At the PET-OMat-S (machine-learned potential) level, a sulfur substitutional on bromine (SBr) in CrLiPBr (space group P3m1) (1-in-9 replacement) shows a substitution energy E_sub of 0.05 eV. According to MEAM (force field), PdFe (space group R-3m) has a mean atomic volume of 13.7 A^3/atom. According to GGA-PBE, the (110) surface of Co₂MoTa (space group Pmmm) (film thickness 6.5 Å) has a density of states within about 0.2 eV of the Fermi energy of 1.276 states/eV per atom. At the HSE06@PBE level, the (110) surface of sphalerite-type CdSe (film thickness 13.2 Å) shows an ionisation energy of 6.25 eV. In the lab, CdSe (phase not stated) shows an ionisation energy of 6.62 eV (single crystal, (110) face, 1x1 surface). At the PET-OMat-S (machine-learned potential) level, the (11-20) surface of Mo2Co2NiSi4 (space group P3m1) (7.5 Å film) shows a γ_surf of 1.81 J/m2. At the GGA-PBEsol level, the (110) surface of gamma-CuBr (film thickness 4.0 Å) shows an avg. NN distance rNN of 2.343 angstrom, a film thickness (nucleus to nucleus) of 2.327 angstrom and a minimum nearest-neighbour distance of 2.343 angstrom. According to PBE+D3(BJ), the (100) surface of Al₃Ag (space group C2/m) (film thickness 9.6 Å) has a workfunction of 4.05 eV. According to GGA-PBE, TaMoCo6 (space group Amm2) has a computed E_gap of 0.00 eV. At the GGA-PBEsol level, a (100)-oriented film of GaPd₂Sb (~7 Å thick, indexed on the ordered crystal's axes, outermost Sb replaced by Bi) shows an avg. NN distance rNN of 2.532 angstrom, a separation of the outermost nuclei along the surface normal of 6.339 angstrom and a shortest interatomic distance between a substituted site and the remainder of the film of 2.742 angstrom. At the r2SCAN meta-GGA level, the (11-20) surface of NiFe (space group P-6m2) (4.9 Å film) (remark: doubtful) shows a DOS spin polarization near EF of -50.11 %. At the PET-OMAD-S (machine-learned potential) level, Ta3Nb3PN5 (space group C2) shows a mean atomic volume of 11.5 A^3/atom. According to r2SCAN meta-GGA, Cd₃Nb₂Sb₃P (space group R3m) has a computed E_gap of 0.00 eV. According to PET-OMAD-S (machine-learned potential), ordered Y₂Mg₀.₅Zn₀.₅Se₄ (space group F-43m) has a transverse elastic wave velocity in the polycrystal of 2.004 km s⁻¹ and an elastic-constant Debye temperature TD of 224.2 K. At the HSE06@PBE level, the (010) surface of SnGeTe2 (space group Cm) (6.4 Å film) shows an E_vac − E_CBM of 4.04 eV. According to DFT-LDA, ordered Ge₀.₂₅Si₀.₇₅O₂ (space group Cmmm) has a computed maximum bandgap in the neighbourhood of the Fermi energy of 3.508 eV and a computed HOMO-LUMO gap of 3.508 eV. At the DFT-LDA level, Bi substituting for Sb (site 3 of 4) in Ge2Sb4SeTe7 (space group P1) (1 in 8) (remark: doubtful: it includes the strain energy of another functional's geometry) shows a substitution energy E_sub of -0.20 eV. At the non-SCC DFTB (tight binding) level, the (100) surface of α-cristobalite SiO₂ (film thickness 7.6 Å) shows a γ_surf of 0.56 J/m2. Experimentally, SiO2 (amorphous) has a mean surface energy of 0.259 J/m² (296 K, heat of solution). According to PET-OMAD-S (machine-learned potential), a two-dimensional crystal of 2H-TaS₂ (space group P6₃/mmc) (1L) (remark: doubtful: it includes the strain energy of another functional's geometry) has an E_form of -1.11 eV per atom. According to PBE+D3(BJ), Ta4Pt4S11ClSe4 (space group P3m1) has a lattice constant a of 6.953 angstrom and a lattice parameter c of 11.04 angstrom. According to GLLB-SC, t-SnBaF₄ has a computed minimum direct band gap of 5.746 eV. At the vdW-DF-cx level, the (001) surface of rutile SnO2 (space group P42/mnm) (9.6 Å film) (remark: doubtful: it includes the strain energy of another functional's geometry) shows a γ_surf of 2.08 J/m2. According to GGA-PBE, a (0001)-oriented film of Te (~14 Å thick, outermost Te replaced by Se) has a workfunction of 5.13 eV. According to GGA-PBEsol, TeSeO₆ (space group P2₁/c) (remark: doubtful: it includes the strain energy of another functional's geometry) has a mixing energy relative to TeO₃ and SeO₃ in the Pnma structure of 7.809 meV/atom. At the DFT-LDA level, a two-dimensional crystal of ordered Sn₀.₅Ge₀.₅S₀.₅Se₁.₅ (remark: doubtful) shows an ionisation energy of 5.99 eV.